r²SCAN run on RuCu2Zn5 [I4/mmm] finished: resistivity ρ at 300 K = 22 μΩ·cm
GGA-PBEsol run on V6Mo [R-3] finished: resistivity ρ at 300 K = 26 μΩ·cm
GGA-PBEsol run on Sc5HfN5 [C2/m] finished: resistivity ρ at 300 K = 18 μΩ·cm
r²SCAN run on HfTi4N4 [C2/m] finished: resistivity ρ at 300 K = 58 μΩ·cm
r²SCAN run on Ho4Rh7Ge6 [Im-3m] finished: resistivity ρ at 300 K = 51 μΩ·cm
r²SCAN run on zirconium tin carbide MAX phase finished: resistivity ρ at 300 K = 17 μΩ·cm
r²SCAN run on La5AsS4 [I4/mmm] finished: resistivity ρ at 300 K = 22 μΩ·cm
r²SCAN run on TiV2C3 [P-3m1] finished: resistivity ρ at 300 K = 49 μΩ·cm
GGA-PBEsol run on MgZr4N5 [I4/m] finished: resistivity ρ at 300 K = 16 μΩ·cm
r²SCAN run on Er6BeS5 [C2/m] finished: resistivity ρ at 300 K = 27 μΩ·cm
r²SCAN run on Nb6InC4 [Cmcm] finished: resistivity ρ at 300 K = 54 μΩ·cm
r²SCAN run on HfTi2P [Cmcm] finished: resistivity ρ at 300 K = 41 μΩ·cm
r²SCAN run on ScPtZn [Cmcm] finished: resistivity ρ at 300 K = 14 μΩ·cm
r²SCAN run on Li3Al2 [R-3m] finished: resistivity ρ at 300 K = 11 μΩ·cm
r²SCAN run on Hf6ON2 [P-31m] finished: resistivity ρ at 300 K = 109 μΩ·cm
GGA-PBEsol run on Sc5GeS5 [C2/m] finished: resistivity ρ at 300 K = 25 μΩ·cm
GGA-PBEsol run on Sc3SnN2 [P6_3/mmc] finished: resistivity ρ at 300 K = 13 μΩ·cm
r²SCAN run on BiZr4Te3 [Pmmn] finished: resistivity ρ at 300 K = 61 μΩ·cm
r²SCAN run on Sc5P4S [I4/m] finished: resistivity ρ at 300 K = 14 μΩ·cm
r²SCAN run on SrNiGe [Pnma] finished: resistivity ρ at 300 K = 60 μΩ·cm
r²SCAN run on Tb2PtAl4Si2 [I4/mmm] finished: resistivity ρ at 300 K = 27 μΩ·cm
r²SCAN run on Hf3CSb [Cmcm] finished: resistivity ρ at 300 K = 37 μΩ·cm
r²SCAN run on Ta3B4 [Immm] finished: resistivity ρ at 300 K = 10 μΩ·cm
r²SCAN run on ZrTa2C3 [P-3m1] finished: resistivity ρ at 300 K = 20 μΩ·cm
r²SCAN run on Nb7B4C4 [Immm] finished: resistivity ρ at 300 K = 28 μΩ·cm
r²SCAN run on Sr2CaSi2N2 [P2_1/m] finished: resistivity ρ at 300 K = 32 μΩ·cm
r²SCAN run on LaAg2Zn3 [P6/mmm] finished: resistivity ρ at 300 K = 25 μΩ·cm
r²SCAN run on scandium monotelluride [P6_3/mmc] finished: resistivity ρ at 300 K = 82 μΩ·cm
r²SCAN run on Tl2Sc3Te6 [C2/m] finished: resistivity ρ at 300 K = 57 μΩ·cm
r²SCAN run on Zr4NbC5 [C2/m] finished: resistivity ρ at 300 K = 22 μΩ·cm
GGA-PBEsol run on ScNi2Ge [P6_3/mmc] finished: resistivity ρ at 300 K = 15 μΩ·cm
GGA-PBEsol run on Ba2CuGeSi2 [Fmmm] finished: resistivity ρ at 300 K = 144 μΩ·cm